{"compound": "Ba4Mn3ThO12", "space_group": "R-3m", "method": "r2SCAN+U", "net magnetization [Bohr magnetons per atom]": 0.0}
{"compound": "Li3Y2PaTe6", "space_group": "C2/m, #12", "method": "r2SCAN+rVV10", "net magnetization [Bohr magnetons per atom]": 0.0}
{"compound": "BaCuF5", "space_group": "Imma, #74", "method": "DFT-r2SCAN", "net magnetization [Bohr magnetons per atom]": 0.0}
{"compound": "Hf2Ni5Ir", "space_group": "Pbam, #55", "method": "DFT-r2SCAN", "net magnetization [Bohr magnetons per atom]": 0.0}